{"formula": "monoclinic HfO2", "sg": "No. 14", "case": "C dopant on an O site (CO), O site with Hf coordination number 3 and average bond distance 2.08 Å, supercell moment 0 μB for charge +6, 1 μB for charge +5", "xc": "HSE06", "remark": "it has rearranged away from the named sites; one charge is never the lowest (negative U); an unsure charge correction; such values missed their lab check", "lattice relaxation energy in charge state +6, starting from the relaxed structure of charge state +5 [eV]": 2.18, "Huang–Rhys factor for lattice relaxation after the charge-state change +5 → +6, evaluated in charge state +6": 54, "effective phonon energy at charge +6, +6/+5 configuration coordinate [meV]": 38, "lattice relaxation energy in charge state +5, starting from the relaxed structure of charge state +6 [eV]": 1.65, "Huang–Rhys factor for lattice relaxation after the charge-state change +6 → +5, evaluated in charge state +5": 37, "effective phonon energy at charge +5, +6/+5 configuration coordinate [meV]": 40}
{"formula": "β-Si3N4", "sg": "No. 176", "case": "vanadium dopant on a Si site, total magnetization (μB): 2 for q = -1, 3 for q = -2", "xc": "r2SCAN", "remark": "such values missed their lab check", "lattice relaxation energy in charge state -1, starting from the relaxed structure of charge state -2 [eV]": 0.67, "Huang–Rhys factor for lattice relaxation after the charge-state change -2 → -1, evaluated in charge state -1": 9.3, "effective phonon energy at charge -1, -1/-2 configuration coordinate [meV]": 60, "lattice relaxation energy in charge state -2, starting from the relaxed structure of charge state -1 [eV]": 0.61, "Huang–Rhys factor for lattice relaxation after the charge-state change -1 → -2, evaluated in charge state -2": 9.0, "effective phonon energy at charge -2, -1/-2 configuration coordinate [meV]": 55}
{"formula": "4H-SiC", "case": "N–H complex (N_C–H_i), k configuration on the C sublattice, M(q = +2) = 0 μ_B, M(q = +1) = 1 μ_B", "xc": "HISS", "remark": "it has rearranged away from the named sites; one charge is never the lowest (negative U); the pair isn't bound at some charges; such values missed their lab check", "lattice relaxation energy in charge state +2, starting from the relaxed structure of charge state +1 [eV]": 3.05}
{"formula": "Si", "case": "interstitial As atom (As_i), total magnetization (μB): 0 for q = +3, 1 for q = +2", "xc": "r2SCAN", "remark": "the same atoms are lower as another defect; it has rearranged away from the named sites; one charge is never the lowest (negative U); from an extrapolated curve; such values missed their lab check", "lattice relaxation energy in charge state +3, starting from the relaxed structure of charge state +2 [eV]": 0.97}